crystal  symmetry  theory  cell volume per atom [Å3/atom]
orthorhombic RbInH2  Pnma  r2SCAN meta-GGA  22.4
In2SnTe  I-42d  r2SCAN+rVV10  35.9